reaction Ru(dmbd)(CO)3* + O* → Ru(dmbd)(CO)2* + CO2* on Ru(10-11), dmbd: 2,3-dimethylbutadiene by harmonic transition-state theory on optB88-vdW//rev-vdW-DF2 (remark: the same calculation in rev-vdW-DF2 missed its lab check on barriers; only an estimate, as no saddle converged) → log10 of the forward rate constant in s⁻¹ at 200 °C, per site at unit coverages -2.8, log10 of the forward rate constant in s⁻¹ at 300 °C, per site at unit coverages 0.1, log10 of the forward rate constant in s⁻¹ at 400 °C, per site at unit coverages 2.1, log10 of the reverse reaction rate per site in s⁻¹ at unit coverages and 300 °C 6.7